At the PBE0-D3(BJ)//ωB97X-D3(BJ) level, gaseous CuI2 (name: copper diiodide) (remark: not checked against measurements; the double hybrid and the other functionals disagree; includes a large, rough spin-orbit shift; a ground state's spin is unsure) shows an adiabatic ionization energy of 8.93 eV.
According to transition-state theory on r²SCAN+rVV10, MoCl5 adsorbed on a full inhibitor layer of p-toluidine (bound by toluidine → C7H8N* + ½ H2; 2.0 per nm²) on bare W(110) (1.48 nm² cell, gas at 10 Pa) (remark: not checked against measurements; each molecule is taken to wait as the bound ion; the adsorbed precursor is ionized, so this holds only at about one per cell; with estimated vibrations) has a log10 of the equilibrium fractional coverage by the intact molecule, ignoring reactions (400 °C) of 0.0.
At the r²SCAN+rVV10 level, the reaction Mo(CO)6 → MoC6O6(NH2)* (in which the surface's Si-N bond parts, with what it took from the surface in brackets) at a full inhibitor layer of 1,2,4-triazole (bound by triazole + NH2* → C2H2N3* + NH3; 3.4 per nm²) on amorphous Si$_{3}$N$_{4}$ with 4.3×10¹⁴ cm⁻² NH$_{2}$ and 4.3×10¹⁴ cm⁻² NH (surface cell area 1.16 nm²) (remark: one patch of a glass that a learned potential made; the slab has a lower form) shows a Bader charge of the reacting Si atom at the transition state of 3.17 e, a Bader charge of the reacting N atom at the transition state of -1.67 e, a Bader charge of the reacting C atom at the transition state of 0.90 e and a Bader charge of the reacting O atom at the transition state of -1.29 e.
According to DD-RSH-CAM + a hydrogenic model with r²SCAN's band mass, Sb on Si's site in diamond cubic Si in Fd-3m (remark: this method missed its lab check) has a transition level above valence band (+1/0) of 1.06 eV and a transition level below conduction band (+1/0) of 0.03 eV. Experiment gives Si (Fd-3m) a defect level above the valence band of 1.07 eV (for Sb, donor). Experiment gives Si (diamond, Fd-3m) a defect level below the conduction band of 0.043 eV (for Sb, donor).
At the HSE06 on r²SCAN geometries level, the P63mc phase of ZnO incorporating 2.6×10²¹ Sr atoms per cm³ in place of 6.25% of its Zn atoms (without spin-orbit coupling, periodic arrangement of neutral dopant atoms, undoped bulk r2SCAN cell dimensions) (remark: this method missed its lab check) shows a calculated change in the band gap on doping (between the host-like band edges) of 0.101 eV.
According to r2SCAN, a substitutional Mo dopant in cubic C in Fd$\bar{3}$m (defect charge -1, spin magnetic moment 1 μ$_{B}$) (remark: rough, as its electronic state depends on the k-points) has a displacement of Mo from the lattice site of 0.01 Å.
At the r²SCAN-D4//ωB97X-D3(BJ) level, the gas-phase dissociative electron attachment e⁻ + RhCp(CO) → Rh(CO) + Cp⁻ (remark: not checked against measurements; a ground state's spin is unsure) shows a thermochemical threshold energy at 0 K of 1.34 eV.
According to r²SCAN on HSE06 geometries, C on O's site next to interstitial H in monoclinic ZrO2 in P21/c (charge 0, spin 1/2, on the O site with 3 Zr at a mean 2.09 Å, about C1 symmetry, nucleus: H with 1 C at 1.10 Å and 1 Zr at 2.25 Å, part of the defect, 1.1 Å from the atom with the most spin) (remark: this charge is never the stable one) has an isotropic ¹H hyperfine coupling a of -39.7 MHz, an axial ¹H hyperfine coupling b (A∥ = a + 2b) of -16.3 MHz and a net spin on the atom (in its Voronoi cell) of 0.060 electrons.